Zn₂AsBr (112̄0) (R3m, No. 160), film thickness 4.1 Å | PBE+D3 (remark: doubtful: it includes the strain energy of another functional's geometry) | specific surface energy: 0.32 J m⁻²
face-centered cubic Au (111), film thickness 12.0 Å | CHGNet 0.3.0 (machine-learned potential) | specific surface energy: 0.36 J m⁻²; vs measured: Au (Fm-3m): mean surface energy = 1.35 J/m² (solid-vapor interface)
ordered HgSe₀.₈Te₀.₂ (100) (I4̄m2, No. 119), film thickness 6.6 Å | MACE-MPA-0 (machine-learned potential) | specific surface energy: 0.13 J m⁻²
GaAl2PAs2 (P3m1), (11-20) surface, 4.0 Å film | PET-OMat-S (machine-learned potential) | specific surface energy: 0.56 J m⁻²
La2Ni2In (P4/mbm), (100) surface, 15.0 Å film | PBEsol | specific surface energy: 1.21 J m⁻²
AuGa (001) (Pnma, No. 62), film thickness 16.1 Å | MACE-MPA-0 (machine-learned potential) | specific surface energy: 0.61 J m⁻²
Ga₃PAs₂ (010) (Imm2, No. 44), film thickness 11.8 Å | PBE | specific surface energy: 0.58 J m⁻²
SrPtZnGa (112̄0) (R3m, No. 160), film thickness 6.5 Å | PBEsol | specific surface energy: 0.95 J m⁻²
YSc₂N₃ (010) (Immm, No. 71), film thickness 9.3 Å | PBEsol | specific surface energy: 1.19 J m⁻²
alpha-Ti (P63/mmc), (0001) surface, 13.7 Å film | MEAM (force field) | specific surface energy: 2.14 J m⁻²; vs measured: Ti (P63/mmc): mean surface energy = 1.7 J/m²
MnP-type NiSi (001), film thickness 5.6 Å | SevenNet-0 (machine-learned potential) | specific surface energy: 1.37 J m⁻²
YB₄ (100) (P4/mbm, No. 127), film thickness 3.5 Å | LDA | specific surface energy: 2.41 J m⁻²
MgLiBi (F-43m), (110) surface, 7.0 Å film | rSCAN (remark: doubtful: it includes the strain energy of another functional's geometry) | specific surface energy: 0.38 J m⁻²
HfVN₂ (112̄0) (P6̄m2, No. 187), film thickness 4.4 Å | PBEsol | specific surface energy: 2.40 J m⁻²
TiMo (010) (Cmmm, No. 65), film thickness 9.3 Å | r2SCAN | specific surface energy: 2.32 J m⁻²
PdNiGe₂ (010) (Pmn2₁, No. 31), film thickness 5.6 Å | PBE | specific surface energy: 1.27 J m⁻²
CuAu-type LiBi (110), film thickness 9.4 Å | WC (remark: doubtful: it includes the strain energy of another functional's geometry) | specific surface energy: 0.50 J m⁻²
ordered Cd₀.₅Zn₀.₅O (112̄0) (R3m, No. 160), film thickness 10.1 Å | PBEsol | specific surface energy: 0.72 J m⁻²
chalcopyrite-type ZnSnSb₂ (110), film thickness 8.9 Å | PET-MAD-S 1.6 (machine-learned potential) | specific surface energy: 0.55 J m⁻²
AuNiSn (001) (I4/mmm, No. 139), film thickness 12.5 Å | r2SCAN | specific surface energy: 0.73 J m⁻²
A-type Sc₂O₃ (0001), film thickness 11.1 Å | PBEsol | specific surface energy: 0.61 J m⁻²
WMoSi4 (C2/m), (100) surface, 7.8 Å film | SevenNet-0 (machine-learned potential) | specific surface energy: 1.23 J m⁻²
TaN (P-62m), (10-10) surface, 12.1 Å film | PBE | specific surface energy: 2.70 J m⁻²
Ga₂AlPAs₂ (112̄0) (P3m1, No. 156), film thickness 8.0 Å | PBE+D3(BJ) (remark: doubtful: it includes the strain energy of another functional's geometry) | specific surface energy: 0.91 J m⁻²
Zr₃CN (0001) (R3̄, No. 148), film thickness 10.5 Å | PBEsol | specific surface energy: 2.98 J m⁻²
trigonal Te (101̄1), film thickness 8.4 Å | PW91 | specific surface energy: 0.32 J m⁻²
Na2LiGaAs2 (Cmce), (110) surface, 13.9 Å film | PBE+D3 (remark: doubtful: it includes the strain energy of another functional's geometry) | specific surface energy: 0.76 J m⁻²
ZrC (R3m), (11-20) surface, 6.6 Å film | PBE | specific surface energy: 2.08 J m⁻²; vs measured: ZrC (Fm-3m): mean surface energy = 0.9 J/m²
MoNi (101) (P4/nmm, No. 129), film thickness 10.9 Å | r2SCAN (remark: doubtful: it includes the strain energy of another functional's geometry) | specific surface energy: 2.80 J m⁻²
D022 TiAl₃ (100), film thickness 7.6 Å | EAM (force field) | specific surface energy: 0.96 J m⁻²
TaRuO4 (Cmmm), (100) surface, 12.8 Å film | PBE (remark: doubtful: it includes the strain energy of another functional's geometry) | specific surface energy: 1.21 J m⁻²
Ni (110) (Fm3̄m, No. 225), film thickness 11.0 Å | PET-OMat-S (machine-learned potential) | specific surface energy: 2.45 J m⁻²; vs measured: Ni (Fm-3m): mean surface energy = 1.94 J/m² (at melting point, in vacuum, zero creep)